| Compound | Case | Functional | Remark | pre-modification mean ICOHP of the Au-Au back bonds that survive, at surface Au that becomes bonded to 1 added Cl [eV] | Mean ICOHP of the intact Au–Au back bonds after modification, for surface Au bonded to 1 added Cl [eV] |
|---|---|---|---|---|---|
| Au(100) slab, initially bare, with Cl surface coverage of 8.9 atoms per square nanometre | in-plane supercell area: 1.34 nm2 | r2SCAN+rVV10 | a rebuilt layer, which a real surface needn't reach; from a provisional projection | -0.71 | -0.66 |